Task: estimate the PBEsol+U result for the Br_{O} defect (2-fold site) in monoclinic zinc molybdate in P2/c (1-in-16 replacement).
Answer: total spin moment per cell 0.999 μB and max. atomic spin moment ms 0.940 μB

Q: What does r²SCAN+D3(BJ) give for the Be_{Cu} defect in hexagonal CCuNS in P63mc (1-in-8 replacement) (remark: doubtful: the moment doesn't fit the electron count, so bands are partly filled on this k-mesh)?
A: The total spin moment per cell is 0.700 μB and the max. atomic spin moment ms is 0.068 μB.

Q: What does LAK give for Ag substituting for Ca in RbCaH3 in Pm-3m (1 in 8)?
A: The total spin moment per cell is 1 μB and the max. atomic spin moment ms is 0.249 μB.

Q: What does BEEF-vdW give for the Tc_{Re} defect in double perovskite Ba2CoO6Re (1-in-4 replacement) (remark: not the ground state)?
A: The total spin moment per cell is 8.001 μB and the max. atomic spin moment ms is 2.461 μB.

Q: What does HSE06 give for a neutral Cd vacancy (site 1 of 3) in MgCd3Te4 in Pm (32-atom cell) (remark: doubtful)?
A: The total spin moment per cell is 2 μB.

Q: What does r²SCAN give for the Ge_{W} defect (5-fold site) in triclinic lanthanum tungsten oxide (La2W2O9) in P-1 (1-in-4 replacement)?
A: The total spin moment per cell is 2 μB and the max. atomic spin moment ms is 0.574 μB.

Task: estimate the r²SCAN+D3(BJ) result for the Pt_{Ag} defect in monoclinic AgO8P3 in C2/m (1-in-4 replacement) (remark: doubtful: it relaxed to a cell whose proportions differ from the given one's by over 8%).
Answer: total spin moment per cell 1 μB and max. atomic spin moment ms 0.637 μB

Task: estimate the LDA result for S substituting for O in CsRb2IrO4 in I-4m2 (1 in 16).
Answer: total spin moment per cell 8 μB and max. atomic spin moment ms 0.920 μB

Q: What does AM05 give for Sr substituting for Y in M-YTaO4 in C2/c (1 in 4) (remark: doubtful: the moment doesn't fit the electron count, so bands are partly filled on this k-mesh)?
A: The total spin moment per cell is 0.777 μB and the max. atomic spin moment ms is 0.082 μB.

Task: estimate the TASK result for Cl substituting for O (4-fold site) in ZnVO3 in Cmcm (1 in 18).
Answer: total spin moment per cell 7 μB and max. atomic spin moment ms 1.535 μB

Q: What does r²SCAN give for the Ta_{W} defect in orthorhombic magnesium tungsten nitride (Mg3WN4) in Pmn21 (1-in-4 replacement)?
A: The total spin moment per cell is 1 μB and the max. atomic spin moment ms is 0.200 μB.

Q: What does AK13 give for the Mg_{Ni} defect in rhombohedral yttrium cobalt nickel oxide (Y2CoNiO6) in R-3 (1-in-4 replacement)?
A: The total spin moment per cell is 10 μB and the max. atomic spin moment ms is 1.491 μB.

Q: What does MS-B86bl give for a neutral Ta vacancy in Ba2FeTaO6 in Fm-3m (40-atom cell) (remark: not the ground state)?
A: The total spin moment per cell is 15 μB and the max. atomic spin moment ms is 3.781 μB.

Task: estimate the LDA result for a neutral As vacancy (site 1 of 3) in In2Al5P4As3 in R3m (42-atom cell) (remark: doubtful).
Answer: total spin moment per cell 0.480 μB and max. atomic spin moment ms 0.045 μB

Task: estimate the GAM result for the neutral V_{Cd} defect (site 1 of 4) in rhombohedral Cd4S6SeZn3 in R3m (42-atom supercell) (remark: doubtful: the moment doesn't fit the electron count, so bands are partly filled on this k-mesh).
Answer: total spin moment per cell 1.497 μB and max. atomic spin moment ms 0.240 μB

Task: estimate the GGA-PBEsol result for a vanadium substitutional on Cr in triclinic AgCr2H4O10Sc in P-1 (1-in-6 replacement).
Answer: total spin moment per cell 1 μB and max. atomic spin moment ms 0.360 μB

Task: estimate the r²SCAN+D3(BJ)-ATM result for the neutral V_{H} defect in a sheet of BrH3O (35-atom supercell).
Answer: total spin moment per cell 1 μB and max. atomic spin moment ms 0.406 μB

Q: What does GGA-PBEsol give for the neutral V_{Sb} defect in monoclinic O2RbSb in C2/c (32-atom supercell)?
A: The total spin moment per cell is 1 μB and the max. atomic spin moment ms is 0.190 μB.

Task: estimate the optB86b-vdW result for a neutral I vacancy (5-fold site) in Rb2PdI6 in I4/m (36-atom cell).
Answer: total spin moment per cell 0.938 μB and max. atomic spin moment ms 0.284 μB

Q: What does TASK give for the Bi_{S} defect (3-fold site) in a sheet of scandium(III) sulfide (1-in-21 replacement)?
A: The total spin moment per cell is 1 μB and the max. atomic spin moment ms is 0.405 μB.

Task: estimate the LDA result for the Mn_{Cu} defect in delafossite copper gallium oxide (25% Mn substitution).
Answer: total spin moment per cell 4.098 μB and max. atomic spin moment ms 4.084 μB

Q: What does GGA-PBEsol give for a neutral Nb interstitial in Sc2TaNbO8 in P2 (24-atom cell)?
A: The total spin moment per cell is 1 μB and the max. atomic spin moment ms is 0.505 μB.

Task: estimate the SCAN result for a neutral Zn vacancy (next to 4 S) in Mg2Zn3S4Se in Cm (30-atom cell) (remark: doubtful: the moment doesn't fit the electron count, so bands are partly filled on this k-mesh).
Answer: total spin moment per cell 1.696 μB and max. atomic spin moment ms 0.295 μB

Q: What does HSE06 give for the Ti_{V} defect (site 2 of 2) in orthorhombic hafnium vanadium molybdenum oxide (HfV2MoO10) in Pmn21 (1-in-4 replacement) (remark: doubtful)?
A: The total spin moment per cell is 1 μB.